Crystal	Space group	Case	Method	Average nearest-neighbor outward relaxation at the defect site [Å]	Maximum change in position of a host atom [Å]
CrTlC2O6	R-3	neutral O-site vacancy, cell size N_atoms = 30	r2SCAN meta-GGA	-0.337	0.510
Cd2Mg2S3Se	R3m	neutral Se-site vacancy, cell size N_atoms = 32	r2SCAN meta-GGA	-0.303	0.516
InCu4Ag	F-43m	neutral Ag-site vacancy, cell size N_atoms = 24	r2SCAN meta-GGA	-0.021	0.140
ZrHf4S8Te2	P3m1	neutral S-site vacancy (site 4 of 8), cell size N_atoms = 45	r2SCAN+D3(BJ)	0.357	0.377
Au7Sb3	P-1	neutral Au vacancy (site 1 of 4), 30-atom cell	DFT (PBEsol)	-0.052	0.230
Ti4HfC2N3	C2/m	neutral N-site vacancy (next to 1 Hf and 5 Ti), cell size N_atoms = 30	r2SCAN meta-GGA	0.093	0.135
Al2HfSr3O9	P-3m1	neutral Sr-site vacancy (site 2 of 2), cell size N_atoms = 45	r2SCAN meta-GGA	0.083	0.101
Pt2Mo3W3	P-4m2	neutral Pt-site vacancy (next to 8 Mo and 4 W), cell size N_atoms = 32	r2SCAN meta-GGA	-0.044	0.069